AM05 gives a neutral Nb monovacancy in NbRbSe$_3$ (#6) (30-site supercell) (remark: doubtful) a M$_{tot}$ per cell of 0.445 μ_B and a largest on-site spin moment of 0.067 μ_B. DFT (r2SCAN) gives a neutral N monovacancy (site 3 of 6) in AlGa$_2$N$_3$ (#8) (36-site supercell) a M$_{tot}$ per cell of 1 μ_B and a largest on-site spin moment of 0.069 μ_B. LAK gives a neutral Sb antisite on the Zn site in chalcopyrite zinc tin antimonide (32-site supercell) (remark: doubtful) a M$_{tot}$ per cell of 0.001 μ_B and a largest on-site spin moment of 0.001 μ_B. vdW-DF predicts that an Au-on-Ni substitution in FeNiSb (#160) (1 out of 8) (remark: doubtful) has a M$_{tot}$ per cell of 0.060 μ_B and a largest on-site spin moment of 3.029 μ_B. DFT-PBE gives a Sb-on-Si substitution (site 2 of 2) in alpha-trisilicon tetranitride (1 out of 12) a M$_{tot}$ per cell of 0.999 μ_B and a largest on-site spin moment of 0.223 μ_B. PBE+D3(BJ) predicts that a neutral Si vacancy (site 2 of 2) in GeSi5N8 (I-4) (28-atom cell) has a M$_{tot}$ per cell of 4 μ_B and a largest on-site spin moment of 0.424 μ_B. DFT-PBE gives a neutral Cl monovacancy in MgCl$_2$ (anhydrous magnesium chloride) (#136) (24-atom supercell at -1% (001) epitaxial strain) a M$_{tot}$ per cell of 1.003 μ_B and a largest on-site spin moment of 0.045 μ_B. r2SCAN+rVV10 predicts that Ge substituting for Bi in tetragonal scheelite BiVO4 (I41/a) (1 in 4) has a M$_{tot}$ per cell of 1 μ_B and a largest on-site spin moment of 0.142 μ_B. revPBE gives a Sb-on-Sn substitution in SnCaF$_6$ (#148) (1 out of 4) a M$_{tot}$ per cell of 1 μ_B and a largest on-site spin moment of 0.302 μ_B. PBE+rVV10L+U gives Zn substituting for Al in AlNbO4 (Pnc2) (1 in 4) a M$_{tot}$ per cell of 1 μ_B and a largest on-site spin moment of 0.292 μ_B. DFT-PBE gives a neutral Mg monovacancy in inverse spinel magnesium gallium oxide (#74) (28-site supercell) a M$_{tot}$ per cell of 2 μ_B and a largest on-site spin moment of 0.405 μ_B. PBE+D3(BJ) gives an As-on-S substitution (site 2 of 3) in Ga$_4$SeS$_3$ (#156) (1 out of 12) (remark: doubtful: the moment doesn't fit the electron count, so bands are partly filled on this k-mesh) a M$_{tot}$ per cell of 0.562 μ_B and a largest on-site spin moment of 0.092 μ_B. TPSS gives P substituting for Se in a sheet of Sb2SeTe2 (25% P) (remark: doubtful) a M$_{tot}$ per cell of 0.001 μ_B and a largest on-site spin moment of 0.000 μ_B. rev-vdW-DF2 gives a neutral W antisite on the S site (site 2 of 3) in MoWS$_3$Se (#156) (24-site supercell) a M$_{tot}$ per cell of 1.964 μ_B and a largest on-site spin moment of 1.131 μ_B. PW91 gives a neutral K monovacancy in AuNa$_2$KO$_2$ (#58) (24-site supercell) (remark: doubtful) a M$_{tot}$ per cell of 0.999 μ_B. DFT (r2SCAN) predicts that Si substituting for N (site 2 of 6) in In2AlN3 (Cm) (4.17% Si) has a M$_{tot}$ per cell of 1 μ_B and a largest on-site spin moment of 0.175 μ_B. DFT-PBEsol gives an Al-on-Si substitution (site 1 of 2) in GeSi$_3$O$_8$ (#5) (1 out of 6) a M$_{tot}$ per cell of 1 μ_B and a largest on-site spin moment of 0.126 μ_B. HSEsol gives a neutral Sb interstitial in Al4Sb3P (P-43m) (32-atom cell) (remark: doubtful) a M$_{tot}$ per cell of 1 μ_B. DFT-PBE gives a S-on-N substitution (4-fold site) in AlBN$_2$ (#6) (1 out of 16) (remark: doubtful) a M$_{tot}$ per cell of 0.407 μ_B and a largest on-site spin moment of 0.005 μ_B. r2SCAN+D3(BJ) predicts that an Al-on-Hf substitution (site 1 of 2) in HfSeS (#156) (1 out of 8) (remark: doubtful) has a M$_{tot}$ per cell of 0.210 μ_B and a largest on-site spin moment of 0.013 μ_B. DFT (LDA) gives a Hg-on-Ga substitution in Al$_3$GaSb$_4$ (#160) (1 out of 4) (remark: doubtful) a M$_{tot}$ per cell of 0.455 μ_B and a largest on-site spin moment of 0.097 μ_B. HSE03 gives an As-on-S substitution (site 2 of 2) in Zn$_3$S$_2$Se (#156) (1 out of 8) (remark: doubtful) a M$_{tot}$ per cell of 0.000 μ_B and a largest on-site spin moment of 0.000 μ_B. DFT (LDA) predicts that a Sn-on-Al substitution (site 1 of 2) in AlF$_3$ (aluminium trifluoride) (#63) (1 out of 6) has a M$_{tot}$ per cell of 1 μ_B and a largest on-site spin moment of 0.821 μ_B. WC gives a Se-on-As substitution (next to 1 Ga and 3 In) in Ga$_2$InPAs$_2$ (#156) (25% Se doping) (remark: doubtful) a M$_{tot}$ per cell of 0.000 μ_B and a largest on-site spin moment of 0.000 μ_B.